compound & space group & system & method & chemical ordering energy from a cluster expansion fitted to a machine-learning potential [meV per atom] \\
\hline
CaTmNiGe3 & Cmmm & pair: Ca Tm & PET-OMat, in a cluster expansion on structures that the potential relaxed and DFT didn't & 3 \\